Computed values

* orthorhombic Mo3WB4 in Amm2: r2SCAN B_0 333 GPa
* tetragonal InPt4Sc5 in P4/mmm: r2SCAN B_0 118 GPa
* rhombohedral SmCsS2 in R-3m: r²SCAN+rVV10 B_0 46 GPa
* hexagonal CaSb in P63/mmc: r²SCAN+rVV10 B_0 43 GPa